DFT results

1. CuAu-ordered Ga2AsSb (P-4m2), Si substituting for Ga, 1 in 16: PET-OMat-S (machine-learned potential) energy of substitution 0.89 eV
2. Al2B4P3N3 (C2): MACE-MPA-0 (machine-learned potential) volume per atom 10.6 Å^3/atom
3. GeSiO4 (Cmmm), In substituting for Si, 1 in 4: DFT (PBEsol) computed widest DOS gap near the Fermi level EF 2.417 eV, computed energy of the lowest unoccupied state relative to the highest occupied state 0.000 eV
4. GaAl₆As₅Sb₂ (Cm, No. 8), neutral point defect Cuᵢ, supercell size: 42 atoms, reference: pure elements: PW91 (remark: doubtful: it includes the strain energy of another functional's geometry) defect formation energy 1.59 eV
5. TaNb₂C₃ (I4/mmm, No. 139): DFT (PBE) cell parameter a 3.168 Å, unit-cell edge length c 13.46 Å, crystal density 9.904 g cm⁻³, average nearest-neighbour interatomic distance 2.227 Å, shortest interatomic distance 2.221 Å
6. Ga₃P₂As (112̄0) surface (P3m1, No. 156), film thickness 3.9 Å: HSE06@PBE conduction band minimum below the vacuum level 3.42 eV
7. D019 Fe3Ga (P63/mmc), (0001) surface, 6.2 Å film: DFT (r2SCAN) magnetic moment per atom 1.91 μB/atom
8. Sc₂GaN₃ (101̄0) surface (P3̄m1, No. 164), film thickness 10.9 Å: hybrid DFT (HSE06) computed smallest direct gap 2.133 eV
9. La₄Si₃O₁₂ (R3̄m, No. 166): MACE-MPA-0 (machine-learned potential) formation energy from the elements -3.20 eV/atom
10. Al₄As₃P (P6₃mc, No. 186): DFT-LDA (remark: doubtful: it includes the strain energy of another functional's geometry) AlAs–AlP mixing energy (P63mc endmembers as reference) 2.620 meV per atom
11. Ga₂ScN₃ (P6₃mc, No. 186), neutral point defect Fᵢ, supercell of 48 atoms: DFT (PBE) (remark: doubtful: the moment doesn't fit the electron count, so bands are partly filled on this k-mesh) net magnetic moment of the simulation cell (spin only) 0.536 μB, maximum site-projected spin moment 0.049 μB
12. CoNiSi (100) surface (Pmn2₁, No. 31), film thickness 5.5 Å: DFT (PBE) average nearest-neighbour interatomic distance 2.300 Å, separation of the film's two opposite outermost atomic planes 3.864 Å, shortest interatomic distance 2.258 Å
13. SnCuO₂ (P4mm, No. 99), nanosheet, 1-layer: rVV10 average nearest-neighbour interatomic distance 2.037 Å, thickness d from the bottommost to the topmost atom 1.579 Å, cell parameter a 3.847 Å
14. BaSb2O6 (P-31m), neutral Sb vacancy, 27-atom cell: HSE06@PBE computed widest DOS gap near the Fermi level EF 1.891 eV, computed energy of the lowest unoccupied state relative to the highest occupied state 1.503 eV, net magnetic moment of the simulation cell (spin only) 5 μB, maximum site-projected spin moment 0.415 μB
15. ScGaAlN₃ (Imm2, No. 44), neutral point defect V(Ga), supercell size: 30 atoms, reference: pure elements: revPBE (remark: doubtful: it includes the strain energy of another functional's geometry) defect formation energy 4.66 eV
16. LiMoC2 (R-3m), Ti substituting for Mo, 1 in 7: SevenNet-0 (machine-learned potential) energy of substitution -1.23 eV